{"compound": "amorphous W₄N", "system": "non-spin-polarized", "method": "r²SCAN", "remark": "a learned potential made the glass", "average Bader charge on N atoms [e]": -1.56, "average Bader charge on W atoms [e]": 0.39}
{"compound": "amorphous W₃₉Si₂₃N₃₈", "system": "non-spin-polarized", "method": "r²SCAN", "remark": "a learned potential made the glass", "average Bader charge on N atoms [e]": -1.89, "average Bader charge on Si atoms [e]": 1.61, "average Bader charge on W atoms [e]": 0.91}